| compound | space group | system | method | remark | result |
|---|---|---|---|---|---|
| elementary step HCOOH* → HCO* + OH* on Mo(110) at an I precoverage of 5.3 nm⁻² | - | lateral cell area: 1.12 nm² | rev-vdW-DF2 | this method missed its lab check on clean surfaces' barriers; the layer rearranges into a higher form than its reference, and a lower one may exist; any barrier to entering the layer is left out | energy of the transition state relative to the gas-phase reactant -0.57 eV |
| Ga2O3 (amorphous) | - | O atom (bonded to 3 Ga; 3.16 Å from the defect) at interstitial H (charge -1; as H on metal; nearest metals Ga at 1.6 Å, Ga at 1.8 Å, Ga at 2.8 Å, Ga at 2.8 Å and Ga at 3.0 Å) | LAK on r2SCAN geometries | such values missed their lab check; a learned potential made the glass; usually not the lowest form at this charge; includes a lasting rearrangement of the glass | quadrupole coupling C_Q of ¹⁷O 5.72 MHz |
| bixbyite In2O3 | - | vacancy-hafnium pair (v_O–Hf_In), In site with 6 O ligands, mean bond length 2.19 Å, net spin moment 1 μB when the charge is +2 and 0 μB when it is +1 | HSE06 + one-dimensional multiphonon theory | the pair isn't bound at some charges; from an extrapolated curve; near or past the s-wave limit, so it only shows fast capture; such values missed their lab check badly, and real capture can be far faster | direct multiphonon capture cross-section at 300 K (electron capture at charge +2) 1.1e-12 cm²; direct multiphonon capture cross-section at 150 K (electron capture at charge +2) 1.3e-12 cm²; direct multiphonon capture cross-section at 450 K (electron capture at charge +2) 9.5e-13 cm²; direct multiphonon capture coefficient at 300 K (electron capture at charge +2) 2.7e-05 cm³/s; activation energy of the capture cross-section near 300 K (electron capture at charge +2) -0.01 eV |
| hydroxylated monoclinic ZrO2(-111) surface bearing 4.5 bridging OH per nm² | - | reaction O-Zr(NEt2)3* + H2O → O-Zr(NEt2)2(OH)* + HNEt2 (co-reactant's ligand exchange; following O-H* + Zr(NEt2)4 → O-Zr(NEt2)3* + HNEt2; the grafted Zr is bonded to two O of the surface), lateral cell size 1.33 nm² | transition-state theory on rev-vdW-DF2//r2SCAN+rVV10 | r2SCAN+rVV10 missed its lab check on barriers; the barrier may be largely the molecule's release from another site | log10 of the rate of crossing the barrier in s⁻¹ (from the gas at 1 Torr, per free site, 300 °C) 1.3; log10 of the rate of crossing the barrier in s⁻¹ (from the gas at 1 Torr, per free site, 400 °C) 1.4; log10 of the rate constant of crossing the barrier in s⁻¹ (from the adsorbed state, 100 °C) -2.5; log10 of the rate constant of crossing the barrier in s⁻¹ (from the adsorbed state, 200 °C) 0.8; log10 of the rate constant of crossing the barrier in s⁻¹ (from the adsorbed state, 300 °C) 2.9; log10 of the rate constant of crossing the barrier in s⁻¹ (from the adsorbed state, 400 °C) 4.4 |
| ordered Mg0.75Cd0.25Te | P-43m, #215 | molybdenum-for-cadmium substitution (Mo_Cd), ordered alloy | DD-RSH-CAM | - | highest stable charge 2 e; lowest stable charge -1 e |
| N vacancy near the interface of Si3N4 deposited on the polar faces of Al0.25Ga0.75N | - | 0.8 Å into the Al0.25Ga0.75N from interface 2, the N face, (000-1), of Al0.25Ga0.75N against Si3N4, total charge +1, reaction: the N vacancy + H2 → 2 H on its cations | HISS | one path at one site in one model; the H2 is bound to the site; a doubtful saddle; no saddle lies above both ends; more than one step, with one saddle converged; the path dips below its end; not checked against measurements | reverse barrier 1.48 eV |
| InN(0001) with co-adsorbed H on surrounding sites | - | reaction AlCl3(g) + NH2* → NH(AlCl2)* + HCl(g) (exchange with a surface group; the two bonds swap partners) at a surface In atom, 0.75 ML H coverage, H on an adjacent In, 1.30 nm² surface cell | r2SCAN+rVV10 | the surface rearranged as it relaxed | zero-point correction to the adsorption energy before reaction 0.05 eV |
| amorphous In-Ga-Zn oxide (In:Ga:Zn = 1:2:1) | - | Ga atom (bonded to 5 O; 2.51 Å from the defect) at interstitial H (charge +1; as a hydroxyl; nearest metals Zn at 2.4 Å, Ga at 2.5 Å, In at 2.7 Å, Zn at 2.8 Å and Zn at 2.9 Å) | LAK on r2SCAN geometries | such values missed their lab check; a learned potential made the glass | quadrupole coupling C_Q of ⁷¹Ga -13.1 MHz |